Simulation summary

Within detailed balance with unit sticking on optB88-vdW//rev-vdW-DF2, Al(C2H5)2Cp adsorbed on Al/Ir-terminated IrAl(110) (remark: the same calculation in rev-vdW-DF2 missed its lab check on binding energies) is found to have a log10 of the desorption rate constant in s⁻¹ (200 °C) of -10.1, a log10 of the desorption rate constant in s⁻¹ (300 °C) of -4.6 and a log10 of the desorption rate constant in s⁻¹ (400 °C) of -0.8.

An O atom (in C8H10O2Ru; bonded to C, and to 2 W of the surface) of reacted tricarbonyl(2,3-dimethylbutadiene)ruthenium (split into C8H10O2Ru (on W) and CO (on W)) on clean W(110) surface (coverage 0.88 per nm²) was studied in r²SCAN ΔSCF on r²SCAN+rVV10 geometries (remark: its lab check passed, but had no case like this; other products may be lower), where its core-level O 1s binding energy (from the Fermi level, calibrated to one measured line) equals 531.24 eV.

Within ωB97M-V//PBE0-D3(BJ), the gas-phase reaction Zn(nBu)Cl → ZnHCl + C4H8 (C4H8: 1-butene) (remark: not checked against measurements) is found to have a reaction enthalpy at 298 K of 97.9 kJ/mol, a Gibbs energy of reaction at 298 K and 1 bar of 55 kJ/mol, a Gibbs energy of reaction at 500 K and 1 bar of 23 kJ/mol and a Gibbs energy of reaction at 700 K and 1 bar of -8 kJ/mol.

gaseous AlH3 (name: aluminium trihydride) was studied in CCSD(T)//ωB97X-D3(BJ) (remark: not checked against measurements), where its vertical electron affinity equals 0.17 eV, its adiabatic electron affinity equals 0.37 eV and its anion vertical detachment energy equals 0.92 eV.

Within r²SCAN+rVV10, layered hexagonal phase of GaN containing zinc at 12.5% and hafnium at 12.5% of the cation sites, constrained to stay flat (stress-free, one quasi-random Ga36Zn6Hf6N48 cell) (remark: the same calculation in HSE06 missed its lab check) is found to have a theoretical band gap (counting any defect levels) of 1.30 eV.

the reaction SiH2F* → SiHF* + H* on Si-terminated Mo5Si3(110) was studied in RPBE//rev-vdW-DF2 (remark: the barrier may be too low, as DFT didn't follow the whole path), where its activation barrier from the adsorbed reactant equals 0.59 eV.

Within LAK ΔSCF on r²SCAN geometries, a Ga atom (neighbours O at 1.79, 1.85, 1.86 and 1.88 Å; nearest metal Ga at 2.99 Å; 2.33 Å from the defect) at interstitial H (charge +1; as a hydroxyl; nearest metals Ga at 2.3 Å, Zn at 2.6 Å, Zn at 2.7 Å, Ga at 2.9 Å and In at 3.1 Å) in low-density amorphous InGaZnO4 (5.53 g/cm³) (remark: not checked against measurements; a learned potential made the glass; without the cell's charged background, about 0.2 eV higher per unit of positive charge) is found to have a core-level Ga 2p binding-energy shift (relative to its element's mean in the defect-free film) of 0.60 eV.

MoF6 at the OH-terminated 4H-SiC(0001) surface, one OH per topmost Si (coverage 1.02 per nm², intact) was studied in r²SCAN+rVV10 (remark: the gap nearly closes, so it's sensitive to the cell and method; an idealized termination), where its net Bader charge on the adsorbate equals -0.11 e and its vacuum level shift on adsorption equals 0.42 eV.

interstitial N2 in amorphous In-Zn-O (In:Zn = 1:5) (at a site beside a void where it rests at charge 0 as an N2 molecule, with N bonded to Zn at 2.46 Å, and N bonded to Zn at 2.18 Å, Fermi level at the conduction band minimum, against N2 gas) was studied in HSE (remark: a learned potential made the glass; not checked against measurements; without dispersion; one site in one model; includes a lasting rearrangement of the glass), where its formation energy (charge 0) equals 1.94 eV.

the gas-phase reaction AlMe2(iBu) → AlMe2 + iBu was studied in CCSD(T)//PBE0-D3(BJ) (remark: not checked against measurements), where its bond dissociation enthalpy at 298 K equals 329.2 kJ/mol.

Within r²SCAN, S substituting for Si at the tetragonal MoSi2(110)/N-terminated WC-type TaN(0001) coincidence interface (one solute atom per 0.71 nm², matched at 4:9 surface cells, rotated by 0.1°, TaN strained by 2.8% and 2.5%) (remark: not checked against measurements; an idealized interface, with no sites tried inside the TaN; the fracture surfaces are metastable) is found to have a free-surface segregation energy from a substitutional site in bulk MoSi2 (negative if bound) (solute on the MoSi2 fracture surface) of -4.57 eV.

Ta(CH3)3Cl2* dissociation into Ta(CH3)2Cl2* + CH3* on the nitrogen-terminated (10-11) surface of ε-TaN was studied in harmonic transition-state theory on RPBE//rev-vdW-DF2 (remark: it probably has a faster way to split; further bonds break past the saddle), where its log10 of the forward rate constant in s⁻¹ (200 °C) equals 13.0, its log10 of the forward rate constant in s⁻¹ (300 °C) equals 13.1, its log10 of the forward rate constant in s⁻¹ (400 °C) equals 13.1, its log10 of the backward rate constant in s⁻¹ (300 °C, per site at unit coverages) equals 3.7 and its log10 of the reaction probability per collision from the gas (300 °C) equals 0.0.

Within B3LYP-D4/C-PCM, Ge–Ge oxidation in GeH2(OH)–GeH3 (Ge cluster model) by HO2⁻(aq) (3 further explicit waters, etchant at 1 mol/L, one-step oxidation) (remark: this method missed its lab check; ωB97M-V's barriers for Ge and SiGe are far above those from measured etch rates) is found to have a Gibbs energy rise at 25 °C (between the two points that set ωB97M-V's barrier) of 75.9 kJ/mol.

A Si atom (in SiH2; bonded to 2 H, and to 2 Si of the surface) of reacted SiH2 (inserted into a surface Si-Si bond) on Si(100)-(2×1), with one H on each dimer atom (coverage 0.85 per nm²) was studied in HSE06 ΔSCF on r²SCAN+rVV10 geometries (remark: its lab check passed, but had no case like this; other products may be lower), where its core-level Si 2p3/2 binding energy (from the vacuum level of the adsorbate-free surface, calibrated to one measured line) equals 104.47 eV and its core-level Si 2p3/2 binding-energy shift (relative to the substrate's own line) equals 0.56 eV.

Na3AgIn2 (space group Fd-3m, no. 227) (r2SCAN structure) was studied in LAK + Boltzmann transport with a constant relaxation time (remark: the same calculation in r2SCAN missed its lab check on Hall coefficients for a constant mean free path; may not be converged), where its ordinary weak-field Hall coefficient at 295 K (negative if electron-like) equals 13.7 ×10⁻¹⁰ m³/C.

Within r²SCAN, wurtzite Al0.67Sc0.33N:Hf with 12.5% cation-site substitution and 4.17% of cation sites vacant for charge compensation (stress-free, one quasi-random Al24Sc16Hf6N48 cell, single domain) (remark: not checked against measurements; functionals disagree widely) is found to have a piezoelectric constant e33 of 3.29 C/m².

Within scalar-relativistic ωB97M-V, a homonuclear pair of neutral iridium atoms in isolation (lowest electronic state found, relative to the separate atoms) (remark: not checked against measurements) is found to have an interaction energy (0.45 Å apart) of 7771.1 eV, an interaction energy (0.5 Å apart) of 5428.0 eV, an interaction energy (0.6 Å apart) of 2765.5 eV, an interaction energy (0.7 Å apart) of 1522.3 eV, an interaction energy (0.8 Å apart) of 872.9 eV and an interaction energy (0.9 Å apart) of 513.7 eV.

An O atom (bonded to 2 Hf at 2.00 to 2.05 Å and 1 Ti at 2.02 Å; 2.0 Å into the amorphous HfO2 from the electrode's outer plane) in a stack of HfO2 (amorphous) contacted on both sides by Ti3AlC(001) was studied in r²SCAN (remark: one small model of the interface; the stack's own moments are left out), where its Bader charge of O (ground state) equals -1.37 e and its gain of electrons on the atom with a core hole (in the bands within about 1 eV of the Fermi level) equals -0.01.

V_O in a-In-Ga-O (In:Ga = 2:1) (180-atom sample no. 7) was studied in HISS + transition-state theory with r²SCAN prefactors (remark: a learned potential made the glass; not checked against measurements; corrected for the glass's own relaxation), where its activation energy of the defect's diffusivity (charge +2, 100 to 400 °C) equals 1.80 eV and its log10 of the diffusivity's Arrhenius prefactor in cm²/s (charge +2, 100 to 400 °C) equals -0.2.

the P21/c monoclinic phase of ZrO2 with Pr dopants at 6.25% of cation sites and charge-neutralizing O vacancies at 1.56% of sites (stress-free, one quasi-random Zr30Pr2O63 cell) was studied in HSE (remark: not checked against measurements), where its shortest edge of the pseudocubic cell equals 5.176 Å, its middle edge of the pseudocubic cell equals 5.234 Å and its longest edge of the pseudocubic cell equals 5.345 Å.

the gas-phase dissociative ionization e⁻ + Ru(allyl)Cl(CO)2 → Ru(allyl)(CO)2⁺ + Cl + 2 e⁻ was studied in PBE0-D3(BJ)//ωB97X-D3(BJ) (remark: not checked against measurements), where its thermochemical threshold energy at 0 K equals 10.34 eV.

The reaction Si-C + HCl → Si-Cl + H-C of one molecule with one Si-C bond in carbon-bridged OSG (SiCOH) with bridging CH2:O = 1:3 (model Si32C16O48H32) (at one 1.9 Å bond picked for a low product, with the attacked Si bonded to 1 O and 3 C, and the leaving C to 2 H and 2 Si at angles of 108°, 109° and 117° to the bond) was studied in transition-state theory on r²SCAN+rVV10 (remark: not checked against measurements; the glass is a bond-switching model; may be several orders of magnitude too high; no tunnelling or back reaction), where its log10 of the rate constant in s⁻¹ (once the molecule is beside the bond, 25 °C) equals -24.5 and its log10 of the rate per bond in s⁻¹ (in equilibrium with the gas at 1 bar, 25 °C) equals -28.7.

Within r²SCAN on r²SCAN+rVV10 geometries, a C atom (bonded to 2 C and N) of intact adsorbed aniline on adsorbate-free Ge(100) with buckled Ge-Ge dimers in a p(2×2) arrangement (coverage 0.78 per nm²) (remark: less sure, as electrons probably drifted into a level that the hole pulls down) is found to have a Bader charge of C (with the core hole, counting its charge) of -0.87 e and an adsorbate's gain of Bader electrons with the core hole (which overstates the charge transfer) of 0.29.

CaPd2P2 (space group I4/mmm, no. 139) ((100) top surface, current along [010], single crystal with fully diffuse surfaces) was studied in r²SCAN + a Boltzmann size-effect model (remark: not checked against measurements; its bulk resistivity comes from a calculation that missed its lab check), where its thin-film resistivity at 295 K (5 nm thick) equals 42.5 μΩ cm, its thin-film resistivity at 295 K (10 nm thick) equals 36.4 μΩ cm and its thin-film resistivity at 295 K (20 nm thick) equals 33.4 μΩ cm.

Within r²SCAN, an O atom (neighbours Ga at 1.83 Å (which has 4 O), Zn at 1.90 Å (5 O), Zn at 1.94 Å (4 O); 2.51 Å from the defect) at interstitial H (charge 0; as H on metal; nearest metals Zn at 1.7 Å, Zn at 1.9 Å, Zn at 2.9 Å, Zn at 3.0 Å and Ga at 3.1 Å) in amorphous Ga-Zn oxide (Ga:Zn = 1:2) (remark: a learned potential made the glass; this form is never the stable one in HSE06) is found to have an isotropic ¹⁷O hyperfine coupling of -38.0 MHz, a principal ¹⁷O hyperfine value (smallest in size) of -8.0 MHz, a principal ¹⁷O hyperfine value (middle in size) of -8.0 MHz and a principal ¹⁷O hyperfine value (largest in size) of -98.0 MHz.

Within harmonic transition-state theory on optB88-vdW//rev-vdW-DF2, SiHN(C(CH3)(NCH3))(CH3)_ad → Me-amd_ad + SiH_ad at the (011) surface of IrSi (Si-terminated, axis convention b < a < c) (Me-amd: N,N'-dimethylacetamidinate) (remark: the same calculation in rev-vdW-DF2 missed its lab check on barriers; the saddle has no imaginary mode on a rigid slab) is found to have a log10 of the forward rate constant in s⁻¹ (200 °C) of 3.2, a log10 of the forward rate constant in s⁻¹ (300 °C) of 4.8, a log10 of the forward rate constant in s⁻¹ (400 °C) of 5.9 and a log10 of the backward rate constant in s⁻¹ (300 °C, per site at unit coverages) of 8.3.

Within rev-vdW-DF2, an ordered monolayer of the phosphonic acid C8H19O3P (R-PO(OH)2 → RPO3H* + ½ H2, R = octyl) on bare (100)-oriented TiN surface (4.48 molecules per nm², 2 per cell) (remark: this kind of calculation missed its lab check; such changes were mostly too negative) is found to have a change in work function on coating of 0.37 eV.

The etch step (*O)2SiF2 + COF2(g) → (*O)SiF3 + *OCOF (COF2 breaking the Si-O back bond) on fluorine-terminated (0001) surface of α-quartz SiO2 (9.7 F atoms per nm²) (1.44 nm² cell) was studied in transition-state theory on HSE06-D3(BJ)//r²SCAN+rVV10 (remark: r2SCAN+rVV10 missed its lab check on barriers), where its log10 of the rate of crossing the barrier in s⁻¹ (from the gas at 1 Torr, per free site, 25 °C) equals -37.3, its log10 of the rate of crossing the barrier in s⁻¹ (from the gas at 1 Torr, per free site, 250 °C) equals -21.2, its log10 of the rate of crossing the barrier in s⁻¹ (from the gas at 1 Torr, per free site, 600 °C) equals -12.5, its log10 of the rate constant of crossing the barrier in s⁻¹ (from the adsorbed state, 25 °C) equals -29.6 and its log10 of the rate constant of crossing the barrier in s⁻¹ (from the adsorbed state, 250 °C) equals -12.4.

Within PBEsol ΔSCF on r²SCAN+rVV10 geometries, an F atom (bonded to 2 Hf of the surface) of reacted F2 (split into 2 × F (on Hf)) on fluorinated monoclinic HfO2(-111) with a surface F density of 18.3 × 10¹⁴ cm⁻² (coverage 0.76 per nm²) (remark: not checked against measurements; the surface is metastable, as it has a lower form; other products may be lower) is found to have a core-level F 1s binding-energy shift (relative to F bonded to F in gaseous F2) of -4.32 eV.

MoCl5 adsorbed on a full inhibitor layer of butanethiol (bound by BuSH + OH* → C4H9S* + H2O; 5.7 per nm²), less one molecule per cell, on w-CoO(0001) with a bridging OH density of 5.7 × 10¹⁴ cm⁻² (Co native oxide model) (1.40 nm² cell) was studied in transition-state theory on rev-vdW-DF2//r²SCAN+rVV10 (remark: not checked against measurements; it binds more strongly between the inhibitors; its electronic state is in doubt; rates may be too high at low temperature; the adsorbed precursor has a lower state, perhaps behind a barrier; the adsorbed precursor is ionized, so this holds only at about one per cell; this method nearly closes the oxide's gap; with estimated vibrations), where its Arrhenius activation energy of molecular desorption (400 °C) equals 0.81 eV, its log10 of the rate constant of molecular desorption in s⁻¹ (250 °C) equals 8.5, its log10 of the rate constant of molecular desorption in s⁻¹ (400 °C) equals 10.3 and its log10 of the rate constant of molecular desorption in s⁻¹ (550 °C) equals 11.4.

Within r²SCAN+rVV10//rev-vdW-DF2, the O-transfer step from adsorbed CH3NCH2O to the Cu(111) surface, CH3NCH2O* → CH3NCH2* + O* (remark: not checked against measurements) is found to have a reaction energy (each species adsorbed separately) of 0.28 eV.

As_{B} in c-BN was studied in HSE (remark: the host's gap may be too narrow), where its transition level above valence band (+2/+1) equals 3.96 eV, its transition level below conduction band (+2/+1) equals 1.83 eV, its transition level above valence band (+1/0) equals 4.31 eV and its transition level below conduction band (+1/0) equals 1.48 eV.